First-principles data

AMSET without the carriers' screening of phonons (r²SCAN's bands fitted to HSE06's, with spin-orbit coupling) predicts that orthorhombic Ca$_{3}$Al$_{2}$Sb$_{4}$ [Pnnm] (temperature: 900, bands: hse06, carriers: holes, doping: 19) has an AMSET thermopower at 900 K for 10¹⁹ cm⁻³ hole doping of 243 μV K⁻¹, a p-type PF_max (AMSET, 900 K) of 4.5 μW/(cm K²), a peak thermoelectric power factor (PF) for holes along the most favorable axis calculated with AMSET at 900 K of 7.5 μW/(cm K²), a p-type power factor anisotropy at 900 K (AMSET, best-axis peak over worst-axis value at the same doping) of 7.7 and a ZT_max (p-type, T = 900 K, κ$_{ph}$ assumed) of 0.32.

AMSET without the carriers' screening of phonons (r²SCAN's bands fitted to HSE06's, with spin-orbit coupling) gives tetragonal CuHgZnInTe$_{4}$ [I$\bar{4}$] (temperature: 900, bands: hse06, carriers: holes, doping: 19) an AMSET thermopower at 900 K for 10¹⁹ cm⁻³ hole doping of 405 μV K⁻¹, a p-type PF_max (AMSET, 900 K) of 19.1 μW/(cm K²), a peak thermoelectric power factor (PF) for holes along the most favorable axis calculated with AMSET at 900 K of 19.5 μW/(cm K²), a p-type power factor anisotropy at 900 K (AMSET, best-axis peak over worst-axis value at the same doping) of 1.0 and a ZT_max (p-type, T = 900 K, κ$_{ph}$ assumed) of 0.98.

AMSET without the carriers' screening of phonons (r²SCAN's bands fitted to HSE06's, with spin-orbit coupling) predicts that orthorhombic Rb$_{4}$NbInP$_{4}$ [I222] (temperature: 900, bands: hse06, carriers: holes, doping: 19) has an AMSET thermopower at 900 K for 10¹⁹ cm⁻³ hole doping of 488 μV K⁻¹, a p-type PF_max (AMSET, 900 K) of 2.0 μW/(cm K²), a peak thermoelectric power factor (PF) for holes along the most favorable axis calculated with AMSET at 900 K of 5.6 μW/(cm K²), a p-type power factor anisotropy at 900 K (AMSET, best-axis peak over worst-axis value at the same doping) of 33.0 and a ZT_max (p-type, T = 900 K, κ$_{ph}$ assumed) of 0.17.

AMSET without the carriers' screening of phonons (r²SCAN's bands fitted to HSE06's, with spin-orbit coupling) predicts that rhombohedral AgCu$_{3}$O$_{2}$ [R$\bar{3}$m] (temperature: 900, bands: hse06, carriers: holes, doping: 19) has an AMSET thermopower at 900 K for 10¹⁹ cm⁻³ hole doping of 573 μV K⁻¹, a p-type PF_max (AMSET, 900 K) of 16.3 μW/(cm K²), a peak thermoelectric power factor (PF) for holes along the most favorable axis calculated with AMSET at 900 K of 20.0 μW/(cm K²), a p-type power factor anisotropy at 900 K (AMSET, best-axis peak over worst-axis value at the same doping) of 2.2 and a ZT_max (p-type, T = 900 K, κ$_{ph}$ assumed) of 0.84.

AMSET without the carriers' screening of phonons (r²SCAN's bands fitted to HSE06's, with spin-orbit coupling) gives tetragonal In$_{2}$GeS [I$\bar{4}$2d] (temperature: 900, bands: hse06, carriers: holes, doping: 19) an AMSET thermopower at 900 K for 10¹⁹ cm⁻³ hole doping of 391 μV K⁻¹, a p-type PF_max (AMSET, 900 K) of 36.4 μW/(cm K²), a peak thermoelectric power factor (PF) for holes along the most favorable axis calculated with AMSET at 900 K of 40.3 μW/(cm K²), a p-type power factor anisotropy at 900 K (AMSET, best-axis peak over worst-axis value at the same doping) of 1.2 and a ZT_max (p-type, T = 900 K, κ$_{ph}$ assumed) of 1.73.

AMSET without the carriers' screening of phonons (r²SCAN's bands fitted to HSE06's, with spin-orbit coupling) predicts that tetragonal AgCuMgGeTe$_{4}$ [I$\bar{4}$] (temperature: 900, bands: hse06, carriers: holes, doping: 19) has an AMSET thermopower at 900 K for 10¹⁹ cm⁻³ hole doping of 427 μV K⁻¹.

AMSET without the carriers' screening of phonons (r²SCAN's bands fitted to HSE06's, with spin-orbit coupling) gives MgZnAsI [P-3m1] (temperature: 900, bands: hse06, carriers: holes, doping: 19) an AMSET thermopower at 900 K for 10¹⁹ cm⁻³ hole doping of 409 μV K⁻¹, a p-type PF_max (AMSET, 900 K) of 7.3 μW/(cm K²), a peak thermoelectric power factor (PF) for holes along the most favorable axis calculated with AMSET at 900 K of 10.9 μW/(cm K²), a p-type power factor anisotropy at 900 K (AMSET, best-axis peak over worst-axis value at the same doping) of 124.9 and a ZT_max (p-type, T = 900 K, κ$_{ph}$ assumed) of 0.44.

AMSET without the carriers' screening of phonons (r²SCAN's bands fitted to HSE06's, with spin-orbit coupling) gives tetragonal MgSnSb$_{2}$ [I$\bar{4}$2d] (temperature: 900, bands: hse06, carriers: holes, doping: 19) an AMSET thermopower at 900 K for 10¹⁹ cm⁻³ hole doping of 397 μV K⁻¹, a p-type PF_max (AMSET, 900 K) of 32.7 μW/(cm K²), a peak thermoelectric power factor (PF) for holes along the most favorable axis calculated with AMSET at 900 K of 33.2 μW/(cm K²), a p-type power factor anisotropy at 900 K (AMSET, best-axis peak over worst-axis value at the same doping) of 1.0 and a ZT_max (p-type, T = 900 K, κ$_{ph}$ assumed) of 1.47.

AMSET without the carriers' screening of phonons (r²SCAN's bands fitted to HSE06's, with spin-orbit coupling) predicts that rutile TiO$_{2}$ [P4$_{2}$/mnm] (temperature: 900, bands: hse06, carriers: holes, doping: 19) has an AMSET thermopower at 900 K for 10¹⁹ cm⁻³ hole doping of 483 μV K⁻¹, a p-type PF_max (AMSET, 900 K) of 4.1 μW/(cm K²), a peak thermoelectric power factor (PF) for holes along the most favorable axis calculated with AMSET at 900 K of 4.4 μW/(cm K²), a p-type power factor anisotropy at 900 K (AMSET, best-axis peak over worst-axis value at the same doping) of 1.3 and a ZT_max (p-type, T = 900 K, κ$_{ph}$ assumed) of 0.27.

AMSET without the carriers' screening of phonons (r²SCAN's bands fitted to HSE06's, with spin-orbit coupling) predicts that monoclinic BaBiO$_{3}$ [C2/m] (temperature: 900, bands: hse06, carriers: holes, doping: 19) has an AMSET thermopower at 900 K for 10¹⁹ cm⁻³ hole doping of 292 μV K⁻¹, a p-type PF_max (AMSET, 900 K) of 19.6 μW/(cm K²), a peak thermoelectric power factor (PF) for holes along the most favorable axis calculated with AMSET at 900 K of 20.6 μW/(cm K²), a p-type power factor anisotropy at 900 K (AMSET, best-axis peak over worst-axis value at the same doping) of 1.1 and a ZT_max (p-type, T = 900 K, κ$_{ph}$ assumed) of 1.03.

AMSET without the carriers' screening of phonons (r²SCAN's bands fitted to HSE06's, with spin-orbit coupling) gives orthorhombic La$_{2}$YAlTe$_{6}$ [Cmc2$_{1}$] (temperature: 900, bands: hse06, carriers: holes, doping: 19) an AMSET thermopower at 900 K for 10¹⁹ cm⁻³ hole doping of 462 μV K⁻¹, a p-type PF_max (AMSET, 900 K) of 5.1 μW/(cm K²), a peak thermoelectric power factor (PF) for holes along the most favorable axis calculated with AMSET at 900 K of 7.3 μW/(cm K²), a p-type power factor anisotropy at 900 K (AMSET, best-axis peak over worst-axis value at the same doping) of 2.6 and a ZT_max (p-type, T = 900 K, κ$_{ph}$ assumed) of 0.41.

AMSET without the carriers' screening of phonons (r²SCAN's bands fitted to HSE06's, with spin-orbit coupling) gives monoclinic CsGaP$_{2}$ [P2$_{1}$] (temperature: 900, bands: hse06, carriers: holes, doping: 19) an AMSET thermopower at 900 K for 10¹⁹ cm⁻³ hole doping of 648 μV K⁻¹, a p-type PF_max (AMSET, 900 K) of 12.5 μW/(cm K²), a peak thermoelectric power factor (PF) for holes along the most favorable axis calculated with AMSET at 900 K of 18.4 μW/(cm K²), a p-type power factor anisotropy at 900 K (AMSET, best-axis peak over worst-axis value at the same doping) of 7.5 and a ZT_max (p-type, T = 900 K, κ$_{ph}$ assumed) of 0.89.

AMSET without the carriers' screening of phonons (r²SCAN's bands fitted to HSE06's, with spin-orbit coupling) gives KBiTeSe [R3m] (temperature: 900, bands: hse06, carriers: holes, doping: 19) an AMSET thermopower at 900 K for 10¹⁹ cm⁻³ hole doping of 596 μV K⁻¹, a p-type PF_max (AMSET, 900 K) of 6.8 μW/(cm K²), a peak thermoelectric power factor (PF) for holes along the most favorable axis calculated with AMSET at 900 K of 9.7 μW/(cm K²), a p-type power factor anisotropy at 900 K (AMSET, best-axis peak over worst-axis value at the same doping) of 10.9 and a ZT_max (p-type, T = 900 K, κ$_{ph}$ assumed) of 0.53.

AMSET without the carriers' screening of phonons (r²SCAN's bands fitted to HSE06's, with spin-orbit coupling) gives tetragonal NaMgBi [P4/nmm] (temperature: 900, bands: hse06, carriers: holes, doping: 19) an AMSET thermopower at 900 K for 10¹⁹ cm⁻³ hole doping of 60 μV K⁻¹, a p-type PF_max (AMSET, 900 K) of 17.1 μW/(cm K²), a peak thermoelectric power factor (PF) for holes along the most favorable axis calculated with AMSET at 900 K of 24.1 μW/(cm K²), a p-type power factor anisotropy at 900 K (AMSET, best-axis peak over worst-axis value at the same doping) of 6.9 and a ZT_max (p-type, T = 900 K, κ$_{ph}$ assumed) of 0.69.

AMSET without the carriers' screening of phonons (r²SCAN's bands fitted to HSE06's, with spin-orbit coupling) predicts that Ag2MgGeTe4 [Pmn21] (temperature: 900, bands: hse06, carriers: holes, doping: 19) has an AMSET thermopower at 900 K for 10¹⁹ cm⁻³ hole doping of 385 μV K⁻¹.

AMSET without the carriers' screening of phonons (r²SCAN's bands fitted to HSE06's, with spin-orbit coupling) predicts that tetragonal Ag$_{3}$AuIn$_{2}$Ga$_{2}$Te$_{8}$ [P$\bar{4}$] (temperature: 900, bands: hse06, carriers: holes, doping: 19) has an AMSET thermopower at 900 K for 10¹⁹ cm⁻³ hole doping of 401 μV K⁻¹, a p-type PF_max (AMSET, 900 K) of 17.2 μW/(cm K²), a peak thermoelectric power factor (PF) for holes along the most favorable axis calculated with AMSET at 900 K of 19.4 μW/(cm K²), a p-type power factor anisotropy at 900 K (AMSET, best-axis peak over worst-axis value at the same doping) of 1.5 and a ZT_max (p-type, T = 900 K, κ$_{ph}$ assumed) of 0.98.

AMSET without the carriers' screening of phonons (r²SCAN's bands fitted to HSE06's, with spin-orbit coupling) gives cubic LiTiRhSi [F$\bar{4}$3m] (temperature: 900, bands: hse06, carriers: holes, doping: 19) an AMSET thermopower at 900 K for 10¹⁹ cm⁻³ hole doping of 686 μV K⁻¹, a p-type PF_max (AMSET, 900 K) of 100.5 μW/(cm K²), a peak thermoelectric power factor (PF) for holes along the most favorable axis calculated with AMSET at 900 K of 100.5 μW/(cm K²), a p-type power factor anisotropy at 900 K (AMSET, best-axis peak over worst-axis value at the same doping) of 1.0 and a ZT_max (p-type, T = 900 K, κ$_{ph}$ assumed) of 3.56.

AMSET without the carriers' screening of phonons (r²SCAN's bands fitted to HSE06's, with spin-orbit coupling) gives monoclinic ordered Mg$_{0.25}$Zn$_{0.75}$Sb [P2$_{1}$] (temperature: 900, bands: hse06, carriers: holes, doping: 19) an AMSET thermopower at 900 K for 10¹⁹ cm⁻³ hole doping of 336 μV K⁻¹, a p-type PF_max (AMSET, 900 K) of 29.0 μW/(cm K²), a peak thermoelectric power factor (PF) for holes along the most favorable axis calculated with AMSET at 900 K of 34.5 μW/(cm K²), a p-type power factor anisotropy at 900 K (AMSET, best-axis peak over worst-axis value at the same doping) of 1.5 and a ZT_max (p-type, T = 900 K, κ$_{ph}$ assumed) of 1.26.

AMSET without the carriers' screening of phonons (r²SCAN's bands fitted to HSE06's, with spin-orbit coupling) predicts that hexagonal ZrBr$_{2}$ [P6$_{3}$/mmc] (temperature: 900, bands: hse06, carriers: holes, doping: 19) has an AMSET thermopower at 900 K for 10¹⁹ cm⁻³ hole doping of 481 μV K⁻¹, a p-type PF_max (AMSET, 900 K) of 50.9 μW/(cm K²), a peak thermoelectric power factor (PF) for holes along the most favorable axis calculated with AMSET at 900 K of 76.1 μW/(cm K²), a p-type power factor anisotropy at 900 K (AMSET, best-axis peak over worst-axis value at the same doping) of 166.9 and a ZT_max (p-type, T = 900 K, κ$_{ph}$ assumed) of 2.38.

AMSET without the carriers' screening of phonons (r²SCAN's bands fitted to HSE06's, with spin-orbit coupling) predicts that Rh3IrS6 [P-1] (temperature: 900, bands: hse06, carriers: holes, doping: 19) has an AMSET thermopower at 900 K for 10¹⁹ cm⁻³ hole doping of 454 μV K⁻¹.

AMSET without the carriers' screening of phonons (r²SCAN's bands fitted to HSE06's, with spin-orbit coupling) predicts that orthorhombic YGeSbTe$_{4}$ [Pnma] (temperature: 900, bands: hse06, carriers: holes, doping: 19) has an AMSET thermopower at 900 K for 10¹⁹ cm⁻³ hole doping of 266 μV K⁻¹, a p-type PF_max (AMSET, 900 K) of 8.8 μW/(cm K²), a peak thermoelectric power factor (PF) for holes along the most favorable axis calculated with AMSET at 900 K of 20.4 μW/(cm K²), a p-type power factor anisotropy at 900 K (AMSET, best-axis peak over worst-axis value at the same doping) of 23.9 and a ZT_max (p-type, T = 900 K, κ$_{ph}$ assumed) of 0.61.

AMSET without the carriers' screening of phonons (r²SCAN's bands fitted to HSE06's, with spin-orbit coupling) gives trigonal Y$_{3}$AgCuAuTe$_{6}$ [P3] (temperature: 900, bands: hse06, carriers: holes, doping: 19) an AMSET thermopower at 900 K for 10¹⁹ cm⁻³ hole doping of 391 μV K⁻¹, a p-type PF_max (AMSET, 900 K) of 14.1 μW/(cm K²), a peak thermoelectric power factor (PF) for holes along the most favorable axis calculated with AMSET at 900 K of 14.3 μW/(cm K²), a p-type power factor anisotropy at 900 K (AMSET, best-axis peak over worst-axis value at the same doping) of 1.1 and a ZT_max (p-type, T = 900 K, κ$_{ph}$ assumed) of 0.76.

AMSET without the carriers' screening of phonons (r²SCAN's bands fitted to HSE06's, with spin-orbit coupling) predicts that Bi2TeS2 [R3m] (temperature: 900, bands: hse06, carriers: holes, doping: 19) has an AMSET thermopower at 900 K for 10¹⁹ cm⁻³ hole doping of 29 μV K⁻¹, a p-type PF_max (AMSET, 900 K) of 14.2 μW/(cm K²), a peak thermoelectric power factor (PF) for holes along the most favorable axis calculated with AMSET at 900 K of 15.9 μW/(cm K²), a p-type power factor anisotropy at 900 K (AMSET, best-axis peak over worst-axis value at the same doping) of 1.4 and a ZT_max (p-type, T = 900 K, κ$_{ph}$ assumed) of 0.68.

AMSET without the carriers' screening of phonons (r²SCAN's bands fitted to HSE06's, with spin-orbit coupling) gives orthorhombic ordered Cd$_{0.5}$Zn$_{0.5}$As$_{2}$ [F222] (temperature: 900, bands: hse06, carriers: holes, doping: 19) an AMSET thermopower at 900 K for 10¹⁹ cm⁻³ hole doping of 504 μV K⁻¹, a p-type PF_max (AMSET, 900 K) of 38.2 μW/(cm K²), a peak thermoelectric power factor (PF) for holes along the most favorable axis calculated with AMSET at 900 K of 46.7 μW/(cm K²), a p-type power factor anisotropy at 900 K (AMSET, best-axis peak over worst-axis value at the same doping) of 1.6 and a ZT_max (p-type, T = 900 K, κ$_{ph}$ assumed) of 1.68.

AMSET without the carriers' screening of phonons (r²SCAN's bands fitted to HSE06's, with spin-orbit coupling) gives orthorhombic YGeTe$_{3}$ [Cmc2$_{1}$] (temperature: 900, bands: hse06, carriers: holes, doping: 19) an AMSET thermopower at 900 K for 10¹⁹ cm⁻³ hole doping of 410 μV K⁻¹, a p-type PF_max (AMSET, 900 K) of 10.9 μW/(cm K²), a peak thermoelectric power factor (PF) for holes along the most favorable axis calculated with AMSET at 900 K of 13.7 μW/(cm K²), a p-type power factor anisotropy at 900 K (AMSET, best-axis peak over worst-axis value at the same doping) of 2.2 and a ZT_max (p-type, T = 900 K, κ$_{ph}$ assumed) of 0.73.

AMSET without the carriers' screening of phonons (r²SCAN's bands fitted to HSE06's, with spin-orbit coupling) predicts that SiC2 [R-3m] (temperature: 900, bands: hse06, carriers: holes, doping: 19) has an AMSET thermopower at 900 K for 10¹⁹ cm⁻³ hole doping of 405 μV K⁻¹, a p-type PF_max (AMSET, 900 K) of 26.7 μW/(cm K²), a peak thermoelectric power factor (PF) for holes along the most favorable axis calculated with AMSET at 900 K of 38.6 μW/(cm K²), a p-type power factor anisotropy at 900 K (AMSET, best-axis peak over worst-axis value at the same doping) of 1.9 and a ZT_max (p-type, T = 900 K, κ$_{ph}$ assumed) of 1.27.

AMSET without the carriers' screening of phonons (r²SCAN's bands fitted to HSE06's, with spin-orbit coupling) predicts that trigonal AgCu$_{2}$Sc$_{3}$Se$_{6}$ [P31m] (temperature: 900, bands: hse06, carriers: holes, doping: 19) has an AMSET thermopower at 900 K for 10¹⁹ cm⁻³ hole doping of 470 μV K⁻¹, a p-type PF_max (AMSET, 900 K) of 18.6 μW/(cm K²), a peak thermoelectric power factor (PF) for holes along the most favorable axis calculated with AMSET at 900 K of 20.4 μW/(cm K²), a p-type power factor anisotropy at 900 K (AMSET, best-axis peak over worst-axis value at the same doping) of 1.2 and a ZT_max (p-type, T = 900 K, κ$_{ph}$ assumed) of 0.87.

AMSET without the carriers' screening of phonons (r²SCAN's bands fitted to HSE06's, with spin-orbit coupling) predicts that rhombohedral Mg$_{7}$Si$_{2}$Bi$_{2}$ [R$\bar{3}$m] (temperature: 900, bands: hse06, carriers: holes, doping: 19) has an AMSET thermopower at 900 K for 10¹⁹ cm⁻³ hole doping of -120 μV K⁻¹, a p-type PF_max (AMSET, 900 K) of 10.9 μW/(cm K²), a peak thermoelectric power factor (PF) for holes along the most favorable axis calculated with AMSET at 900 K of 13.2 μW/(cm K²), a p-type power factor anisotropy at 900 K (AMSET, best-axis peak over worst-axis value at the same doping) of 2.1 and a ZT_max (p-type, T = 900 K, κ$_{ph}$ assumed) of 0.30.

AMSET without the carriers' screening of phonons (r²SCAN's bands fitted to HSE06's, with spin-orbit coupling) predicts that AgInTe2 [Pna21] (temperature: 900, bands: hse06, carriers: holes, doping: 19) has an AMSET thermopower at 900 K for 10¹⁹ cm⁻³ hole doping of 415 μV K⁻¹, a p-type PF_max (AMSET, 900 K) of 14.1 μW/(cm K²), a peak thermoelectric power factor (PF) for holes along the most favorable axis calculated with AMSET at 900 K of 15.5 μW/(cm K²), a p-type power factor anisotropy at 900 K (AMSET, best-axis peak over worst-axis value at the same doping) of 1.2 and a ZT_max (p-type, T = 900 K, κ$_{ph}$ assumed) of 0.84.

AMSET without the carriers' screening of phonons (r²SCAN's bands fitted to HSE06's, with spin-orbit coupling) gives rhombohedral ordered LiHf$_{0.5}$Ti$_{0.5}$IrGe$_{0.5}$Si$_{0.5}$ [R3m] (temperature: 900, bands: hse06, carriers: holes, doping: 19) an AMSET thermopower at 900 K for 10¹⁹ cm⁻³ hole doping of 605 μV K⁻¹, a p-type PF_max (AMSET, 900 K) of 58.6 μW/(cm K²), a peak thermoelectric power factor (PF) for holes along the most favorable axis calculated with AMSET at 900 K of 59.5 μW/(cm K²), a p-type power factor anisotropy at 900 K (AMSET, best-axis peak over worst-axis value at the same doping) of 1.0 and a ZT_max (p-type, T = 900 K, κ$_{ph}$ assumed) of 2.14.

AMSET without the carriers' screening of phonons (r²SCAN's bands fitted to HSE06's, with spin-orbit coupling) gives Ba3LaBi3 [R3c] (temperature: 900, bands: hse06, carriers: holes, doping: 19) an AMSET thermopower at 900 K for 10¹⁹ cm⁻³ hole doping of 246 μV K⁻¹, a p-type PF_max (AMSET, 900 K) of 7.6 μW/(cm K²), a peak thermoelectric power factor (PF) for holes along the most favorable axis calculated with AMSET at 900 K of 8.3 μW/(cm K²), a p-type power factor anisotropy at 900 K (AMSET, best-axis peak over worst-axis value at the same doping) of 1.1 and a ZT_max (p-type, T = 900 K, κ$_{ph}$ assumed) of 0.48.

AMSET without the carriers' screening of phonons (r²SCAN's bands fitted to HSE06's, with spin-orbit coupling) predicts that La3Cu3BiSb3 [R3c] (temperature: 900, bands: hse06, carriers: holes, doping: 19) has an AMSET thermopower at 900 K for 10¹⁹ cm⁻³ hole doping of -38 μV K⁻¹, a p-type PF_max (AMSET, 900 K) of 59.7 μW/(cm K²), a peak thermoelectric power factor (PF) for holes along the most favorable axis calculated with AMSET at 900 K of 69.8 μW/(cm K²), a p-type power factor anisotropy at 900 K (AMSET, best-axis peak over worst-axis value at the same doping) of 1.3 and a ZT_max (p-type, T = 900 K, κ$_{ph}$ assumed) of 1.60.